At the LDA level, K2Ge2Se5 (C2/c) shows a density of 4.270 g/cm³, a mean distance to the nearest neighbour of 2.530 Å, a lattice constant a of 10.87 Å, a lattice constant b of 8.524 Å, a lattice constant c of 10.87 Å and a β of the conventional cell of 107.2 °. When K2Ge2Se5 (monoclinic, second modification) is measured, the density is 3.669 g/cm³ (100 K, X-ray density).